* tetragonal KMnO4 (potassium permanganate) (I4_1/a, no. 88): r2SCAN+U ρ 2.77 g/cm3 [experiment: KMnO4 (Pnma): density 2.7 g/cm³ (given as specific gravity)]